1. Zn6TeS5 [P31m, No. 157]: DFT-PBEsol mean electron mass 0.16 m_e
2. B3 aluminum phosphide, Br atom occupying a P lattice site, 12.5% Br-doped: r2SCAN+D3(BJ) calculated widest gap near the Fermi level 0.968 eV, calculated gap between filled and empty levels 0.968 eV; vs experimental value: undoped AlP (zinc blende, F-43m): band gap 2.43 eV (298 K)